Computed values

native Mo oxide modelled as amorphous MoO3 at an OH density of 4.1 nm⁻², after the reaction O-H* + MoO2Br2 → O-MoO2Br* + HBr, H2 adsorbed, simulation cell cross-section 1.46 nm² / r²SCAN+rVV10 (remark: one patch of a glass that a learned potential made; the precursor's own reaction is doubtful) / shortest distance from the molecule's H to the surface's O: 2.71 Å / net Bader charge of the adsorbed molecule: 0.01 e